Simulation summary

wurtzite InAs(10-10), 3.7 Å slab by WC -> electron affinity 3.55 eV [lab value: InAs (cubic, F-43m): electron affinity 4.9 eV]
monoclinic ordered Hf0.8Ti0.2C(100) (C2/m, #12), 18.6 Å slab by PBEsol -> work function 3.80 eV
monoclinic RuIr(100) (C2/m, #12), 17.5 Å slab by revPBE -> density of states within about 0.2 eV of the Fermi level 1.053 states/eV per atom
trigonal ordered Sr0.5Ca0.5CuSb (P-3m1, #164) by PET-MAD-S 1.6 (machine-learned potential) -> formation energy -0.82 eV per atom
cubic AgCuNiAl (F-43m, #216), In-on-Al substitution (In_Al), 1 in every 8 substituted by PBE -> substitution energy 0.87 eV
Heusler TiRu2Al(110), 17.0 Å slab by r2SCAN+SOC -> work function 4.61 eV
tetragonal ordered PbTe0.5Se0.5 (P4/mmm, #123) by PBEsol -> volume 31.1 Å³ per atom
NiSi2 (Fm-3m) by r2SCAN -> lattice constant a 5.381 Å [lab value: a = 5.41 Å (C1 (CaF2 type))]
monoclinic ordered MoS1.5Te0.5 (Cm, #8) by r2SCAN+D3(BJ) -> theoretical smallest direct gap 1.445 eV
monoclinic MgSiO3(100) (C2/m, #12), 12.6 Å slab by PBE -> ionization potential 7.70 eV
trigonal ordered Mg0.25Zn0.75O(11-20) (P3m1, #156), 6.5 Å slab by PET-OMat-S+D3(BJ) (machine-learned potential) -> surface energy 1.32 J/m²
monoclinic PtFeCo3Ni3 (C2/m, #12) by EAM (force field) -> bulk modulus 185 GPa
2H-SiC (P63mc) by r2SCAN -> formation energy -0.36 eV per atom [lab value: SiC (phase not stated): formation enthalpy -15 kcal/mol, or -0.325 eV/atom (298 K)]
α-CdSO4(100) (Pmn21, #31), 13.1 Å slab by PBE+D3(BJ) -> theoretical band gap 2.71 eV
monoclinic Mg5ZnO6(100) (C2/m, #12), 6.3 Å slab by PBEsol -> electron affinity 2.05 eV
HfTiNi2Sn2 (Pmn21) by r2SCAN -> lowest optical phonon at the zone centre (negative if imaginary) 83.95 cm⁻¹